First-principles data

With r²SCAN, we obtain for K3FeO3 (C2/m) (remark: without scattering by spins) a r2SCAN-BTE κ_l ∥ a at room temperature of 1.68 W m-1 K-1, a lattice thermal cond. κ_latt ∥ b (T = 300 K, r2SCAN, Boltzmann eq.) of 1.10 W m-1 K-1, a c-axis lattice thermal conductivity at room temperature from the Boltzmann transport equation with r2SCAN of 1.24 W m-1 K-1, a mean κ_lat at room temperature with no phonon–isotope scattering (r2SCAN phonon BTE) of 1.36 W m-1 K-1 and a κ_L along the highest-κ direction at room temperature (r2SCAN, BTE) of 1.73 W m-1 K-1.

Calculations on SrCuScTe3 (Cmcm) with r2SCAN+rVV10 yield a r2SCAN-BTE κ_l ∥ a at room temperature of 2.76 W m-1 K-1, a lattice thermal cond. κ_latt ∥ b (T = 300 K, r2SCAN, Boltzmann eq.) of 1.06 W m-1 K-1, a c-axis lattice thermal conductivity at room temperature from the Boltzmann transport equation with r2SCAN of 1.29 W m-1 K-1, a Λ at κ_cum/κ_L = 0.5 (r2SCAN phonon BTE, 300 K) of 12.9 nm, a mean κ_lat at room temperature with no phonon–isotope scattering (r2SCAN phonon BTE) of 1.71 W m-1 K-1 and a relative weight of four-phonon processes in the scattering of heat-conducting phonons at room temperature (r2SCAN Boltzmann transport) of 13.4 %.

Calculations on monazite-type SrSeO4 with r²SCAN yield a r2SCAN-BTE κ_l ∥ a at room temperature of 1.71 W m-1 K-1, a lattice thermal cond. κ_latt ∥ b (T = 300 K, r2SCAN, Boltzmann eq.) of 1.50 W m-1 K-1, a c-axis lattice thermal conductivity at room temperature from the Boltzmann transport equation with r2SCAN of 1.60 W m-1 K-1, a Λ at κ_cum/κ_L = 0.5 (r2SCAN phonon BTE, 300 K) of 8.3 nm, a mean κ_lat at room temperature with no phonon–isotope scattering (r2SCAN phonon BTE) of 1.54 W m-1 K-1 and a relative weight of four-phonon processes in the scattering of heat-conducting phonons at room temperature (r2SCAN Boltzmann transport) of 20.4 %.

With r2SCAN+rVV10, we obtain for Mg2Ga2TeS4 (P-3m1) (remark: without scattering by electrons; metallic, and in good metals electrons carry most of the heat; the lattice part leaves out scattering by electrons, so may be too high) a r2SCAN-BTE κ_l ∥ a at room temperature of 8.09 W m-1 K-1, a lattice thermal cond. κ_latt ∥ b (T = 300 K, r2SCAN, Boltzmann eq.) of 8.09 W m-1 K-1, a c-axis lattice thermal conductivity at room temperature from the Boltzmann transport equation with r2SCAN of 1.10 W m-1 K-1, a mean κ_lat at room temperature with no phonon–isotope scattering (r2SCAN phonon BTE) of 5.86 W m-1 K-1 and a κ_L along the highest-κ direction at room temperature (r2SCAN, BTE) of 8.09 W m-1 K-1.

With r²SCAN, we obtain for KPd2O3 (R-3m) a r2SCAN-BTE κ_l ∥ a at room temperature of 11.20 W m-1 K-1, a lattice thermal cond. κ_latt ∥ b (T = 300 K, r2SCAN, Boltzmann eq.) of 11.20 W m-1 K-1, a c-axis lattice thermal conductivity at room temperature from the Boltzmann transport equation with r2SCAN of 2.82 W m-1 K-1, a Λ at κ_cum/κ_L = 0.5 (r2SCAN phonon BTE, 300 K) of 29.7 nm, a mean κ_lat at room temperature with no phonon–isotope scattering (r2SCAN phonon BTE) of 8.76 W m-1 K-1 and a relative weight of four-phonon processes in the scattering of heat-conducting phonons at room temperature (r2SCAN Boltzmann transport) of 12.1 %.

With r²SCAN, we obtain for GaAl2N3 (Cm) a r2SCAN-BTE κ_l ∥ a at room temperature of 110.27 W m-1 K-1, a lattice thermal cond. κ_latt ∥ b (T = 300 K, r2SCAN, Boltzmann eq.) of 155.99 W m-1 K-1, a c-axis lattice thermal conductivity at room temperature from the Boltzmann transport equation with r2SCAN of 116.51 W m-1 K-1, a Λ at κ_cum/κ_L = 0.5 (r2SCAN phonon BTE, 300 K) of 624.8 nm, a mean κ_lat at room temperature with no phonon–isotope scattering (r2SCAN phonon BTE) of 134.59 W m-1 K-1 and a relative weight of four-phonon processes in the scattering of heat-conducting phonons at room temperature (r2SCAN Boltzmann transport) of 1.9 %.

With r²SCAN, we obtain for hexagonal Li2O2 a r2SCAN-BTE κ_l ∥ a at room temperature of 7.28 W m-1 K-1, a lattice thermal cond. κ_latt ∥ b (T = 300 K, r2SCAN, Boltzmann eq.) of 7.28 W m-1 K-1, a c-axis lattice thermal conductivity at room temperature from the Boltzmann transport equation with r2SCAN of 5.70 W m-1 K-1, a Λ at κ_cum/κ_L = 0.5 (r2SCAN phonon BTE, 300 K) of 6.4 nm, a mean κ_lat at room temperature with no phonon–isotope scattering (r2SCAN phonon BTE) of 6.83 W m-1 K-1 and a relative weight of four-phonon processes in the scattering of heat-conducting phonons at room temperature (r2SCAN Boltzmann transport) of 18.0 %.

Calculations on Al2CTe (I-42d) with r2SCAN+rVV10 yield a r2SCAN-BTE κ_l ∥ a at room temperature of 20.15 W m-1 K-1, a lattice thermal cond. κ_latt ∥ b (T = 300 K, r2SCAN, Boltzmann eq.) of 20.15 W m-1 K-1, a c-axis lattice thermal conductivity at room temperature from the Boltzmann transport equation with r2SCAN of 22.92 W m-1 K-1, a Λ at κ_cum/κ_L = 0.5 (r2SCAN phonon BTE, 300 K) of 191.3 nm, a mean κ_lat at room temperature with no phonon–isotope scattering (r2SCAN phonon BTE) of 22.45 W m-1 K-1 and a relative weight of four-phonon processes in the scattering of heat-conducting phonons at room temperature (r2SCAN Boltzmann transport) of 3.4 %.